First-principles data

| Crystal | Space group | Theory | Result |
|---|---|---|---|
| Li3Cr2PaTe6 | C2/m | r2SCAN+rVV10 | ΔHf -0.84 eV atom⁻¹ |
| Lu2FeB6 | Pbam | r²SCAN | rigidity modulus 202 GPa; Young's modulus 460 GPa; Poisson's ratio 0.14; calculated density 8.99 g/cm^3; bulk modulus of elasticity 211 GPa; universal anisotropy index A^U 0.09 |